{"formula": "non-crystalline In-Ga oxide of metal composition In:Ga = 1:1", "case": "Ga atom (bonded to 4 O; 3.08 Å from the defect) at an O vacancy holding two H (charge +2; as one H on metal and a hydroxyl; the missing O was bonded to 3 Ga; nearest metals Ga at 1.9 Å, Ga at 2.0 Å, Ga at 2.4 Å, In at 3.3 Å and Ga at 3.3 Å)", "xc": "HSE06 on r2SCAN geometries", "remark": "such values missed their lab check; a learned potential made the glass", "quadrupole interaction constant C_Q of the ⁷¹Ga nucleus [MHz]": 14.5}
{"formula": "reaction of H₂O with Si(OH)₃(SiF₃) in water to give SiH(OH)₃ and SiF₃(OH)", "case": "undissociated molecules at 1 mol/L in pure water, no explicit solvent", "xc": "LC-ωPBE-D3(BJ)/SMD//B3LYP-D4", "remark": "checked against only a few measurements", "Gibbs free energy of reaction at 25 °C [kJ/mol]": -121.3}
{"formula": "SiBrCl₂(ads) → SiCl₂(ads) + Br(ads) on tetragonal MoSi₂(110) (Mo/Si termination)", "xc": "harmonic transition-state theory on rev-vdW-DF2", "remark": "this method missed its lab check on barriers", "log10 of the forward rate constant in s⁻¹ at 200 °C": 12.2, "log10 of the forward rate constant in s⁻¹ at 300 °C": 12.3, "log10 of the forward rate constant in s⁻¹ at 400 °C": 12.4, "log10 k_b (s⁻¹ per site, unit coverages) at 300 °C": 11.1}
{"formula": "a single Pb adatom on Rh(110)", "xc": "transition-state theory on RPBE with PBEsol's prefactor", "remark": "the same calculation in r2SCAN+rVV10 missed its lab check on barriers", "jump rate per path along the easiest diffusion direction at 25 °C [s⁻¹]": 1.4e+07, "jump rate per path along the easiest diffusion direction at 100 °C [s⁻¹]": 1.4e+08, "jump rate per path along the easiest diffusion direction at 250 °C [s⁻¹]": 1.8e+09, "jump rate per path along the easiest diffusion direction at 400 °C [s⁻¹]": 7.6e+09}
{"formula": "a-HfO₂ surface prepared with 6.7 OH per nm² and then dosed to an uptake of 1.7 HCl per nm²", "case": "1.20 nm² cell", "xc": "r2SCAN+rVV10", "remark": "a rebuilt layer, which a real surface needn't reach; from a provisional projection; one patch of a glass that a learned potential made", "average Cl–Hf ICOHP of added Cl bonded to 1 Hf [eV]": -4.14, "ICOBI bond index of the Cl–Hf bonds, averaged over added Cl with Hf coordination number 1": 0.63}
{"formula": "gas-phase dissociative ionization e⁻ + InMe2(NMe3) → InMe(NMe3)⁺ + CH3 + 2 e⁻", "xc": "CCSD(T)//ωB97X-D3(BJ)", "remark": "not checked against measurements", "thermodynamic energy threshold E_thr at 0 K [eV]": 7.72}
{"formula": "reaction Ru(C2H5)Cp(CO)2* + O* → Ru(cyclo[CCHCHCHCH])(C2H5)(CO)2* + OH* on Ru(10-11)", "xc": "harmonic transition-state theory on RPBE//rev-vdW-DF2", "remark": "a ligand is bound by another atom than usual; an adsorbate's ring lies on the surface, and has nearly left its metal", "log10 k_b (s⁻¹ per site, unit coverages) at 300 °C": -3.1}
{"formula": "indium phosphide", "sg": "F-43m, no. 216", "case": "P vacancy at the In-core 90° Shockley partial, Burgers vector 1/6⟨112⟩, line along ⟨110⟩, glide plane (111), core structure: glide set, with the double-period reconstruction, one defect per 16.7 Å of line", "xc": "dielectric-dependent r2SCAN hybrid on r2SCAN geometries", "remark": "the same calculation in r2SCAN missed its lab check in Si; includes the potential of a charged line, which depends on the cell", "defect–dislocation binding energy for q = +1, positive for attraction [eV]": 1.55}
{"formula": "Zr", "sg": "P63/mmc", "case": "in tension along [2-1-10], other stresses relaxed", "xc": "r2SCAN meta-GGA", "stiffness of the softest long-wavelength acoustic mode at a tensile strain of 4.4% [GPa]": 19.6}
{"formula": "wurtzite zinc oxide", "case": "silver incorporated on the zinc sublattice complexed with the zinc self-interstitial, in its lowest form at each charge", "xc": "r2SCAN meta-GGA", "remark": "not checked against measurements", "relaxation volume for q = +1, E_F at the VBM [Å3]": 19.0, "ΔV_rel (q = +1, E_F = E_C) [Å3]": 20.6, "formation energy shift per percent of tensile biaxial (001) strain, q = +1, at E_F = E_V [meV/%]": -151, "minimum ∂E_form/∂ε over orientations, uniaxial tension along [100] with lateral relaxation, charge state +1, Fermi level at E_v [meV/%]": -42, "maximum strain derivative of the defect formation energy over orientations, uniaxial tension along [100], charge state +1, Fermi level at the VBM [meV/%]": -36}
{"formula": "an O vacancy near the interface of Hf0.5Zr0.5O2/SiO2 on Si(001)", "case": "1.6 Å into the amorphous SiO2 from interface 2, the first interface of SiO2 with Hf0.5Zr0.5O2, at a site bonded to 2 Si, Fermi level at the VBM of Si, against O2 molecules", "xc": "HSE06 hybrid DFT", "remark": "one site in one model; not checked against measurements", "E_form(q = 0) [eV]": 5.07}
{"formula": "Mo((CH3)3CN)2(N(CH3)2)2 adsorbed on Mo(321) precovered with 5.4 Si per nm²", "case": "1.67 nm² cell", "xc": "rev-vdW-DF2", "remark": "this method missed its lab check on clean surfaces", "ΔE_ads (negative for stable adsorption) [eV]": -2.89}
{"formula": "a-InGaZnO (In:Ga:Zn = 4:1:1)", "case": "O atom (bonded to 3 In and 1 Zn at 2.02 to 2.18 Å), defect-free, quenched sample 5", "xc": "r2SCAN with semicore states", "remark": "such values missed their lab check; a learned potential made the glass", "NQCC C_Q for ¹⁷O [MHz]": -2.60}
{"formula": "a shorted capacitor of polar (Pca21) HfO2 (001) between W(110) electrodes", "case": "8 cation planes thick, bcc W strained to fit the film, abrupt single-domain model, polarization counted from cubic fluorite, with 1/2 O added for each outermost cation at its top interface, polarized away from the top interface", "xc": "LDA on r2SCAN+rVV10 geometries", "remark": "not checked against measurements", "top-interface n-type SBH change from its stoichiometric value [eV]": 0.12}
{"formula": "gas-phase dissociative ionization e⁻ + VCl3(NMe2) → VCl3 + NMe2⁺ (rearranged) + 2 e⁻", "xc": "r2SCAN-D4//ωB97X-D3(BJ)", "remark": "not checked against measurements", "thermodynamic energy threshold E_thr at 0 K [eV]": 8.93}
{"formula": "amorphous Ga-Zn oxide (Ga:Zn = 5:1)", "case": "11 O atoms (those within 4 Å of the defect) at interstitial H (charge -1; as H on metal; nearest metals Ga at 1.6 Å, Ga at 2.3 Å, Ga at 2.8 Å, Ga at 2.9 Å and Zn at 3.0 Å)", "xc": "r2SCAN meta-GGA", "remark": "not checked against measurements; a learned potential made the glass; usually not the lowest form at this charge; without the cell's charged background, about 0.2 eV higher per unit of positive charge", "mean initial-state chemical shift in O 1s binding energy with respect to the same sites in the defect-free host [eV]": -0.28}
{"formula": "terbium-doped Hf₀.₅Zr₀.₅O₂ in the polar Pca2_1 phase, Tb on 18.8% of cation sites with compensating V_O on 4.69% of O sites", "case": "stress-free, one quasi-random Hf13Zr13Tb6O61 cell, uniform polarization reversal with oxygen crossing the cation planes, through Pbcm", "xc": "HSE06 on r2SCAN+rVV10 geometries", "remark": "the polar phase is strongly distorted; a more distorted form of the stress-free polar phase is lower; 4f levels left out", "calculated VBM–CBM gap (at the transition state) [eV]": 4.96}
{"formula": "Si(111) with an on-top H monolayer (one per top Si) plus an additional 1.7 HF per nm²", "case": "recoil ejection of F from the surface, kick along the outward normal to the F atom, which has 1 F-Si bond to the surface and lies 0.10 Å below the highest atom, 1.15 nm² cell at 0 K", "xc": "r2SCAN meta-GGA", "initial length of the F–Si bond to the surface [Å]": 1.60, "Bader charge on the kicked F atom before the kick [e]": -0.85}
{"formula": "amorphous-phase GeSe", "case": "reaction Ge-Ge + H2S → Ge-SH + H-Ge of one molecule with one Ge-Ge bond, lowest found in a search over such bonds", "xc": "PBE0-D3(BJ) on r2SCAN+rVV10 geometries", "remark": "the same calculation in r2SCAN+rVV10 missed its lab check on reaction energies; a learned potential made the glass", "Δ_rE relative to the infinitely separated molecule and glass, negative if exoergic [eV]": 0.15}
{"formula": "wurtzite aluminum nitride", "sg": "P6₃mc, no. 186", "case": "cadmium incorporated on the aluminum sublattice, charge 0, spin 1/2, about C3v symmetry, nucleus: N with 3 Al at 1.90 Å and 1 Cd at 2.26 Å, with the most spin", "xc": "HSE06 hybrid DFT", "smallest-magnitude principal value of the ¹⁴N hyperfine tensor [MHz]": -11.7, "¹⁴N A-tensor eigenvalue of intermediate magnitude [MHz]": -11.7, "principal ¹⁴N hyperfine coupling constant of largest magnitude [MHz]": 72.9, "core-polarization correction to the ¹⁴N Fermi-contact hyperfine coupling [MHz]": -28.2}
{"formula": "low-density amorphous structure of InGaZnO₄ at 5.53 grams per cubic centimetre", "case": "In atom (neighbours O at 2.12, 2.16, 2.24 and 2.42 Å; nearest metal Zn at 3.14 Å; 2.63 Å from the defect) with the most spin in its sphere at an O vacancy holding one H (charge 0; as H on metal; the missing O was bonded to 1 In, 1 Ga and 1 Zn; nearest metals Ga at 1.7 Å, Zn at 2.2 Å, In at 2.6 Å, Zn at 3.1 Å and Zn at 3.5 Å)", "xc": "HSE06 on r2SCAN geometries", "remark": "not checked against measurements; a learned potential made the glass; this method's Ga and In couplings were 30 to 70% too small in two measured radicals; the isotropic part lacks core polarization; this form is never the stable one in HSE06", "A_iso(¹¹⁵In) [MHz]": 6658, "¹¹⁵In A-tensor principal value (smallest by absolute value) [MHz]": 6564, "¹¹⁵In hyperfine interaction along the principal axis of second-strongest coupling [MHz]": 6573, "largest-magnitude principal value of the ¹¹⁵In hyperfine tensor [MHz]": 6836}
{"formula": "hydroxylated α-Al₂O₃(0001) slab carrying 15.3 bridging OH groups per square nanometre", "case": "reaction O-Al(iBu)2* + H2O → O-Al(iBu)(OH)* + isobutane (co-reactant's ligand exchange; following O-H* + Al(iBu)3 → O-Al(iBu)2* + isobutane; the grafted Al is bonded to one O and one OH of the surface), 1.37 nm² cell", "xc": "r2SCAN+rVV10", "TS bond length of the new H-C bond [Å]": 1.61, "TS bond length of the new Al-O bond [Å]": 2.08, "TS bond length of the scissile O-H bond [Å]": 1.10, "TS bond length of the scissile Al-C bond [Å]": 2.19, "imaginary wavenumber of the transition state (lower limit) [1/cm]": 513}
{"formula": "amorphous Al₂O₃ capacitor with Mo(110) electrodes and 6.2 excess O atoms per nm²", "case": "Al atom (bonded to 4 O at 1.79 to 2.08 Å; 1.9 Å from the defect's centre; 2.9 Å into the amorphous Al2O3 from the electrode's outer plane) at an O vacancy (3.7 Å into the amorphous Al2O3 from the electrode's outer plane) in a stack", "xc": "r2SCAN ΔSCF", "remark": "atoms' shifts narrowly missed their lab check; one small model of the interface; the stack has a lower, rebuilt form; a final state screened by an electron from the metal, up to 1 eV under the poorly screened one; the shift's zero is unsure by a few tenths of an eV; the frozen core made Al's shifts 12% off in test molecules", "Al 2p CLS vs. the mean BE 3–5.5 Å from the metal in defect-free a-Al₂O₃ [eV]": -0.31}
{"formula": "MnCl₂(10-14) slab", "case": "reaction Mn* + 2 Cl* + PF3(g) → Mn vacancy + MnCl2(PF3)(g) at a top Mn atom (originally bonded to 5 Cl), 1.58 nm² cell", "xc": "ωB97M-V//r2SCAN+rVV10", "remark": "not checked against measurements", "overall reaction energy per atom removed [eV]": 2.83}
{"formula": "non-crystalline In-Zn oxide of metal composition In:Zn = 1:2", "case": "Zn atom (bonded to 4 O at 1.96 to 2.02 Å), defect-free, quenched sample 3", "xc": "r2SCAN with semicore states", "remark": "such values missed their lab check; a learned potential made the glass; the sign means little, as η is near 1", "zinc-67 quadrupolar coupling C_Q [MHz]": -11.6}
{"formula": "epitaxial Al₀.₂₅Ga₀.₇₅As on GaAs(001) with no misfit strain relaxation", "case": "Ga atom (bonded to 3 As at 2.46 to 2.51 Å and 1 Ga at 2.49 Å; bonded to the added Ga; 6.5 Å into the Al0.25Ga0.75As from the interface) at Ga on As's site (charge -1; spin moment 1 μB; 4.9 Å into the Al0.25Ga0.75As from the interface) in a stack", "xc": "HSE06 ΔSCF", "remark": "atoms' shifts narrowly missed their lab check; one small model of the interface; the alloy is an ordered stand-in; the mean of any spin-split line; not converged with the cell's size; includes this model's interface dipole", "Ga 2p core-level shift relative to the mean binding energy inside defect-free GaAs [eV]": -0.78}
{"formula": "ordered ZnSe₀.₂₅S₀.₇₅", "sg": "P-43m, no. 215", "case": "calcium incorporated on the zinc sublattice, an ordered alloy, with the pure elements as reservoirs", "xc": "r2SCAN with HSE06 band edges", "remark": "not checked against measurements", "defect formation energy at mid-gap [eV]": -1.62, "stable charge state q at midgap E_F [e]": 0.00}
{"formula": "second transition state in the aqueous cleavage of the Sc-O bond of Sc(OH)₂(H₂O)-OSi(OH)₃ (a cluster model of Sc silicate) by HCl", "case": "3 further explicit waters, etchant at 1 mol/L, its parts already together, a path on which the metal first binds the new group; at this point: 2 H transfers", "xc": "ωB97M-V/SMD//B3LYP-D4", "bond order (Wiberg) of the Sc–O linkage to the departing fragment": 0.30, "IAO charge on the central Sc atom [e]": 1.28, "intrinsic atomic orbital (IAO) charge of the departing oxygen [e]": -0.90}
{"formula": "cubic boron arsenide", "case": "arsenic antisite on the boron site complexed with beryllium incorporated on the boron sublattice, charge -1", "xc": "r2SCAN meta-GGA", "remark": "such values missed their lab check, which had only other elements; one k-point can split like atoms by about 0.3 eV", "average change in boron 1s binding energy from its perfect-crystal value for 2 atoms 3.8 Å from the defect center (initial-state approximation) [eV]": -0.38, "mean B 1s BE shift vs. defect-free bulk in the initial-state approximation (2 atoms 4.5 Å from the defect centre, lower-valued of 2 groups at this distance) [eV]": -0.38, "mean B 1s BE shift vs. defect-free bulk in the initial-state approximation (2 atoms 4.5 Å from the defect centre, higher-valued of 2 groups at this distance) [eV]": -0.15, "initial-state B 1s BE shift vs. pristine bulk (one atom at 5.1 Å from the defect center, lower-valued of 2 distinct environments there) [eV]": -0.40, "B 1s BE(defective) − BE(pristine), initial state only, single atom, higher-valued of 2 kinds of site at 5.1 Å from the defect centre [eV]": -0.17}
{"formula": "Al(CH₃)₂ClI* dissociating to Al(CH₃)₂I* + Cl* on Al/Cu-terminated θ-CuAl₂(101)", "xc": "r2SCAN+rVV10//rev-vdW-DF2", "remark": "the same calculation in rev-vdW-DF2 missed its lab check", "activation energy from the adsorbed reactant [eV]": 0.22}
{"formula": "Ga(C₂H₅)₃ + NH₂ → Ga(C₂H₄)(C₂H₅)₂ + NH₃ (abstraction, gas phase)", "xc": "transition-state theory with Eckart tunneling on PBE0-D3(BJ)//ωB97X-D3(BJ)", "remark": "overstated, as the saddle lies below the reactants", "log10(k_∞/cm³ molecule⁻¹ s⁻¹) at 100 °C": -9.2, "log10(k_∞/cm³ molecule⁻¹ s⁻¹) at 200 °C": -9.2, "log10(k_∞/cm³ molecule⁻¹ s⁻¹) at 300 °C": -9.2, "log10(k_∞/cm³ molecule⁻¹ s⁻¹) at 400 °C": -9.3}
{"formula": "amorphous In-Ga-Zn oxide (In:Ga:Zn = 1:2:1)", "case": "O atom (neighbours Ga at 1.85 Å (which has 5 O), Zn at 1.93 Å (5 O), In at 2.06 Å (6 O)), defect-free, quenched sample 8, 1 eV broadening, energy scale calibrated to ZnO's measured peak", "xc": "LAK with a full core hole on r2SCAN geometries", "remark": "not checked against measurements; a learned potential made the glass", "cross section at the 1st of 2 maxima in the O K-edge NEXAFS spectrum [Mb]": 1.09, "X-ray absorption cross-section σ at the 2nd of 2 O K-edge peaks [Mb]": 0.39}